Compound; System; Method; Remark; Energy relative to the bulk monoclinic (P21/c) phase and free H2O at 0 K [meV per cation]; Energy of the crystal that it was cut from relative to the bulk monoclinic (P21/c) phase [meV per cation]
substrate-free Hf0.5Zr0.5O2 film 8 cation layers thick, cut parallel to the (011) plane of the antipolar Pbca crystal; indices based on a 10.0 × 5.2 × 5.1 Å unit cell, layered Hf/Zr ordering, 6 adsorbed H2O per face, 73 Å² surface cell; r2SCAN on r2SCAN+rVV10 geometries; not checked against measurements; -6.0; 40.9